DFT results

Crystal & Theory & Remark & Result \\
\hline
TiO₂(112) (I4₁/amd) with a tetragonal CoPt(001) overlayer & r2SCAN+rVV10 & - & minimum interfacial distance 1.91 Å; interface dipole -1.12 eV \\
monoclinic HgCdO₂(11-1)/cubic BP(110) & r2SCAN+rVV10 with HSE06 band edges & - & valence band offset ΔEv (positive if lower in the substrate) -1.20 eV; conduction band offset ΔEc (positive if lower in the substrate) -1.30 eV \\
Pmn21 Cu3AsS4(010) on P42/nmc HfO2(101) & r2SCAN+rVV10 & - & ideal work of separation (W_sep) 0.812 J/m^2; minimum interfacial distance 2.07 Å; interface dipole 0.287 eV \\
monolayer Bi₂Te₂Se stacked on monolayer PtSSe & r2SCAN+rVV10 & - & interlayer binding energy per unit area 14.6 meV/Å^2; interfacial distance 3.52 Å; interface dipole -0.0705 eV \\
monolayer MgAl₂Se₄ stacked on monolayer SnSe₂ & r2SCAN+rVV10 with HSE06 band edges & unreliable, as it has next to no gap & conduction band offset ΔEc (positive if lower in the bottom layer) 1.58 eV \\
L12 VRh₃(110) deposited on orthorhombic Ca₃SiO(001) & r2SCAN+rVV10 with HSE06 band edges & this method failed a lab check: a barrier's change between two metals on one substrate & n-type SBH 0.691 eV; p-type SBH -0.137 eV \\
Ir(111) on Al2O3(01−12) (corundum structure) & r2SCAN+rVV10 with HSE06 band edges & - & n-type SBH 4.56 eV \\
F-43m ZnSe(110) on F-43m AlP(110) & r2SCAN+rVV10 with HSE06 band edges & - & valence band offset ΔEv (positive if lower in the substrate) 0.0346 eV; conduction band offset ΔEc (positive if lower in the substrate) 0.111 eV \\
R3m ZrCl2(0001) on F-43m InP(100), fit 2 & r2SCAN+rVV10 & - & ideal work of separation (W_sep) 0.241 J/m^2; minimum interfacial distance 3.15 Å; interface dipole -0.336 eV \\
Pnma Ca2Ge(100) on Fd-3m Si(111) & r2SCAN+rVV10 & - & minimum interfacial distance 2.57 Å \\
Ibam Ti6Ge5(010) on P63mc AlN(10-10) & r2SCAN+rVV10 & - & minimum interfacial distance 2.03 Å; interface dipole 0.213 eV \\
cubic GaAs(111)B with a rhombohedral MgAl₂Se₄(0001) overlayer & r2SCAN+rVV10 & - & ideal work of separation (W_sep) 0.306 J/m^2; minimum interfacial distance 2.59 Å; interface dipole -0.984 eV \\
cubic Dy₂O₃(110)/α-GaGeTe(0001) & r2SCAN+rVV10 with HSE06 band edges & 4f levels left out & valence band offset ΔEv (positive if lower in the substrate) -1.44 eV; conduction band offset ΔEc (positive if lower in the substrate) 3.24 eV \\
P213 RuSi(100) on I4/mmm Sr4P2O(001) & r2SCAN+rVV10 with HSE06 band edges & - & valence band offset ΔEv (positive if lower in the substrate) 0.791 eV; conduction band offset ΔEc (positive if lower in the substrate) -0.418 eV \\
cubic LiBr(100)/half-Heusler ThNiSn(110), coincidence cell 2 & r2SCAN+rVV10 with HSE06 band edges & - & valence band offset ΔEv (positive if lower in the substrate) -3.69 eV; conduction band offset ΔEc (positive if lower in the substrate) 2.21 eV \\
Au(001)–BaO-terminated BaZrO₃(001) interface & r2SCAN+rVV10 & - & film–substrate separation 2.67 Å \\